Computed values

| crystal | symmetry | functional | result |
|---|---|---|---|
| O$_{10}$TlV$_4$ | P-1 | r2SCAN+U shifted to the HSE06 gap | computed onset above band gap 0.09 eV; onset of direct absorption at 10 per μm 1.79 eV; direct absorption at 589 nm 0.00 per μm; efficiency of an ideal solar cell 0.5 μm thick by direct absorption 16.8 % |
| GdScCl6 | C2 | r2SCAN+rVV10 shifted to the HSE06 gap | refractive index at long wavelengths 1.78; electronic permittivity 3.18; refractive index at 589 nm 1.82; birefringence at long wavelengths 0.038; birefringence at 589 nm 0.041; Abbe number 33 |
| BeRb$_2$Se$_4$Si | Fddd | HSE06 | computed least direct gap 3.46 eV; computed band gap with spin-orbit coupling 3.28 eV |
| Gd$_5$O$_{12}$Ru$_2$ | C2/m | r2SCAN | largest spin moment within a sphere 6.86 μB |
| Hf$_2$Mg$_3$Zr$_2$ | Cmmm | r2SCAN | mean Bader basin volume (Mg) 20.6 Å³; mean Bader basin volume (Hf) 25.0 Å³; mean Bader basin volume (Zr) 24.7 Å³ |
| Br$_8$Hg$_2$RbTi | P-1 | r2SCAN+U+rVV10 | energy above hull 49 meV/atom; density 5.03 g/cm³; formation energy with spin-orbit coupling -1.055 eV/atom |
| Ir$_2$NiO$_9$Sr$_3$ | P-3m1 | r2SCAN+U | magnetisation 0.38 T; spin polarisation at Fermi level -100 % |
| CuGaGeS$_4$ | I-4 | r2SCAN | hydrostatic bulk modulus 52.4 GPa |
| AlTe | R-3m | r2SCAN+rVV10 | mean electron mass 0.42 electron masses |
| Ba$_2$P$_2$Pd | C2/m | r2SCAN+rVV10 | interband ε2 (0.5 eV) 18; interband ε2 (0.75 eV) 11; interband ε2 (1 eV) 14; interband ε2 (1.25 eV) 7.0; interband ε2 (1.5 eV) 7.7; interband ε2 (2 eV) 8.0 |
| Cu$_2$MnNi$_9$ | P4/mmm | r2SCAN | bulk modulus 199 GPa |
| Br$_6$NpRbTl | P-31c | HSE06 | computed least direct gap 2.70 eV |
| Ag$_3$Pt | R-3m | r2SCAN | bulk modulus 140 GPa |
| CrIr$_{12}$Mn$_3$ | P4/mmm | r2SCAN | net moment 0.24 μB per atom |
| AgTeSe | R3m | r2SCAN+rVV10 | field gradient Vzz (Ag) -0.59 ×10²¹ V/m²; field gradient's asymmetry (Ag) 0.00; field gradient Vzz (Te) 53.7 ×10²¹ V/m²; field gradient's asymmetry (Te) 0.00; field gradient Vzz (Se) 32.4 ×10²¹ V/m²; field gradient's asymmetry (Se) 0.00 |
| Na6(PO4)2·H2O | C2/c | r2SCAN | bulk modulus 53 GPa |